Crystal	System	Theory	Remark	¹⁷O NMR quadrupolar coupling parameter C_Q [MHz]
amorphous InGaZnO4 with a low mass density of 4.75 g cm⁻³	O atom (bonded to 2 Ga and 1 Zn; 3.34 Å from the defect) at interstitial H (charge -1; as a hydroxyl; nearest metals Ga at 2.4 Å, Zn at 2.7 Å, In at 2.7 Å, In at 2.9 Å and Ga at 2.9 Å)	LAK on r2SCAN geometries	such values missed their lab check; a learned potential made the glass; it may ionize in a larger cell; metals trap two of the electrons, and in HSE06 such forms are almost never as stable as charge +1	4.66